Task: estimate the DFT-PBEsol result for Zr3Nb2Sn3 (P63/mcm).
Answer: electronic density of states near the Fermi level (within about 0.4 eV) 0.706 states/eV per atom